| Crystal | Symmetry | Case | experimental value | Method | Remark | Result |
|---|---|---|---|---|---|---|
| Cs2NaCrF6 | Fm-3m | neutral Cr vacancy, 40-atom cell | - | r2SCAN+rVV10 | doubtful: the run may have ended in a false, metastable or unconverged electronic or spin state | computed widest gap near the Fermi level 2.858 eV; computed gap between filled and empty levels 0.000 eV |
| Ti5Mo | P-1 | - | - | PET-MAD-S 1.6 (machine-learned potential) | - | formation energy -0.04 eV/atom |
| CaZn3Ga | I4mm | (100) surface, 8.3 Å film | - | r2SCAN+rVV10 | - | work function 3.50 eV |
| Pt2Ni3Pd3Ge4Si4 | I4mm | - | - | PET-OMat-S (machine-learned potential) | - | formation energy -0.39 eV/atom |
| Pd5AuIn4 | P4/mmm | Li-for-Au substitution, 1 in 4 | - | r2SCAN+SOC | - | density of states within about 0.4 eV of the Fermi level 0.319 states/eV per atom |
| BaHfSe3 | Cmcm | (010) surface, 10.7 Å film | - | PBEsol | - | computed band gap 0.34 eV |
| Ba2ScO4 | I4/mmm | (001) surface, 13.2 Å film | - | HSE06 | - | work function 4.81 eV |
| Nd2O2S (neodymium oxysulphide) | P-3m1 | - | - | PBEsol | - | net magnetic moment 1.20 μB/atom |
| ZnSiP2 (zinc silicon diphosphide) | Fdd2 | - | ZnSiP2 (I-42d): electron mass 0.11 m_e (300 K, Hall effect) | r2SCAN | - | mean electron effective mass 0.35 m_e |
| La2InGe | Amm2 | (010) surface, 13.9 Å film | - | HSE06 | - | work function 3.14 eV |
| CaCu2Al | P63/mmc | (10-10) surface, 10.9 Å film | - | N12 | - | work function 2.99 eV |
| Cs2PdSeTe | Cm | Br-for-Te substitution, 1 in 7 | - | PBEsol | - | net spin moment of the cell 0.985 μB; largest spin moment on one atom 0.190 μB |
| Ba3SrMg8 | P3m1 | neutral Sr-on-Ba antisite (next to 3 Ba, 12 Mg and 1 Sr), 36-atom cell, from the pure elements | - | PET-OMat-S (machine-learned potential) | - | formation energy -0.02 eV |
| Ba2CaRuO6 | Fm-3m | Ta-for-Ca substitution, 1 in 4 | - | HSE06 | not the ground state | substitution energy -6.64 eV |
| Ba4SO3 | Cmce | - | - | HSEsol | - | computed band gap 3.09 eV |
| SrAuO2 | C2/m | N-for-O substitution (4-fold site), 1 in 12 | - | HSE06 | - | computed widest gap near the Fermi level 2.228 eV; computed gap between filled and empty levels 2.228 eV; net spin moment of the cell 1 μB; largest spin moment on one atom 0.637 μB |
| InMnGaF6 | P312 | (11-20) surface, 8.1 Å film | - | r2SCAN | - | largest spin moment on one atom 4.416 μB |
| SrNiCu2Ga4 | R-3m | (10-10) surface, 4.7 Å film | - | AM05 | doubtful | density of states within about 0.2 eV of the Fermi level 0.397 states/eV per atom |
| lithium niobite (LiNbO2) | - | Co-for-Li substitution, 1 in 8 | - | HSE06 | - | computed widest gap near the Fermi level 1.886 eV; computed gap between filled and empty levels 1.886 eV; net spin moment of the cell 2 μB; largest spin moment on one atom 1.926 μB |
| MgZrZn2 | - | film, in (110) orientation,, about 12 Å thick, with Li for the outermost Mg | - | LDA | - | computed band gap 0.00 eV |
| SrMnSb2 | P4/nmm | - | - | r2SCAN | not the ground state; doubtful | spin polarisation near the Fermi level -37.23 % |
| Sr3Mg4Y | P4/mmm | neutral Mg-on-Sr antisite (next to 8 Mg, 5 Sr and 1 Y), 32-atom cell | - | r2SCAN | - | mean outward shift of the defect site's first shell of neighbours -0.177 Å; largest shift of a host atom 0.526 Å |
| AgCuO2 | P21/c | (010) surface, 4.9 Å film | - | LDA | doubtful: it includes the strain energy of another functional's geometry | surface energy 1.14 J/m2 |
| Mg2SiO4 (dimagnesium silicate) | Cmc21 | Mn-for-Si substitution, 1 in 6 | - | r2SCAN | - | net spin moment of the cell 3 μB; largest spin moment on one atom 2.587 μB |